Calculated properties

Crystal; System; Method; Remark; Result
fcc Ir(111)/TaN(111)/fcc Ir(111) junction with 11 atomic layers of Ta-terminated rock-salt TaN; stacking sequence from the bottom, 4:3:4 surface-cell match, coherency strain at most 0.7%, relative azimuthal rotation of close-packed rows between neighbours 30° then 30°, twin relationship between the leads; r2SCAN; an idealized interface; "electrons lost per unit area by the lower Ir (Bader analysis, negative if gained) -7.6 e/nm²; Bader charge per area on the TaN (positive = electron deficit) 15.2 e/nm²; Bader charge transfer per unit area, top Ir (positive when this Ir donates electrons) -7.6 e/nm²"
melt-quenched TiN film of about 10 Å thickness between two fcc Ir(111) crystals; energy minimum of 3 small configurations, bottom-up stacking, close-packed rows parallel, lead orientations aligned; r2SCAN; "a learned potential made the glass; the film is partly ordered"; "electrons lost per unit area by the lower Ir (Bader analysis, negative if gained) -4.2 e/nm²; Bader charge per area on the TiN (positive = electron deficit) 9.5 e/nm²; Bader charge transfer per unit area, top Ir (positive when this Ir donates electrons) -5.3 e/nm²"